Simulation summary

a-InZnO (In:Zn = 5:1), Zn atom (bonded to 4 O; to 5 O without the defect; 2.23 Å from the defect) at an O vacancy (charge +2; the missing O was bonded to 4 In and 1 Zn; nearest metals Zn at 2.2 Å, In at 2.5 Å, In at 2.6 Å, In at 2.7 Å and In at 2.8 Å) by DFT (r2SCAN) (remark: not checked against measurements; a learned potential made the glass; without the cell's charged background, about 0.2 eV higher per unit of positive charge; with the core hole its sign may differ) -> initial-state Zn 1s binding energy relative to the average for zinc in the defect-free film 0.38 eV, initial-state ΔBE(Zn 1s) vs. the same atom without the defect 0.45 eV